At the PBEsol level, polar orthorhombic (Pca21) Hf0.5Zr0.5O2 with Sm on 6.25% of the cation sites and compensating vacancies on 1.56% of the O sites (stress-free, one quasi-random Hf15Zr15Sm2O63 cell, single domain, axis 1 the long one and 3 along the polarization as counted from fluorite) (remark: not checked against measurements) shows a stiffness coefficient C11 of 354 GPa, a stiffness coefficient C22 of 364 GPa, a stiffness coefficient C33 of 358 GPa, a stiffness coefficient C23 of 122 GPa, a stiffness coefficient C13 of 114 GPa and a stiffness coefficient C12 of 143 GPa.